DFT results

Within r2SCANh, Al3P2As (P3m1) (+0.75% uniaxial strain along [1-100]) is found to have a calculated E_g^dir of 3.403 eV.
InPd3 (Pmmn) was studied in HSE06, where its bulk modulus B equals 153 GPa.